When rhombohedral potassium cadmium phosphide K4CdP2 (R-3m, no. 166) (element: K) is calculated with r2SCAN+rVV10, harmonic, the root-mean-square displacement of K along one axis at 298 K by r2SCAN with dispersion forces is 0.176 Å.